DFT results

Formula & Space group & Method & Result \\
\hline
monoclinic BaAgNbS₄ (barium silver niobium sulfide) & P2₁/m & r²SCAN+rVV10 & sulfur 3p band centre (filled states only, valence band top at zero) -2.24 eV \\
orthorhombic Ca₂MnGaS₅ (calcium manganese gallium sulfide) & Cmc2₁ & DFT-r2SCAN & sulfur 3p band centre (filled states only, valence band top at zero) -2.71 eV \\
monoclinic KPbBiSe₃ (potassium lead bismuth selenide) & P2₁/m & r²SCAN+rVV10 & bismuth 6s band centre (filled states only, valence band top at zero) -10.02 eV; electron occupation of the 6p subshell per bismuth atom 2.3; electron occupation of the 4p subshell per selenium atom 4.7; selenium 4p band centre (filled states only, valence band top at zero) -1.80 eV \\
orthorhombic PaS₂Cl & Cmcm & r²SCAN+rVV10 & chlorine 3p band centre (filled states only, valence band top at zero) -4.17 eV \\
TlCoFe2Br8 & P1 & r²SCAN+U+rVV10 & iron 3d band centre (filled states only, valence band top at zero) -4.89 eV; electron occupation of the 4p subshell per bromine atom 5.5; bromine 4p band centre (filled states only, valence band top at zero) -2.27 eV \\
trigonal Bi₃SeBr₇ & P3m1 & r²SCAN+rVV10 & bromine 4p band centre (filled states only, valence band top at zero) -1.69 eV \\
monoclinic CsUCl₄ (cesium uranium chloride) & C2/c & r²SCAN+U & chlorine 3p band centre (filled states only, valence band top at zero) -3.59 eV \\
rhombohedral BiAuIn₄Se₈ (bismuth gold indium selenide) & R3m & r²SCAN+rVV10 & indium 5s band centre (filled states only, valence band top at zero) -6.04 eV; electron occupation of the 5p subshell per indium atom 1.6; electron occupation of the 4p subshell per selenium atom 4.5; selenium 4p band centre (filled states only, valence band top at zero) -2.57 eV \\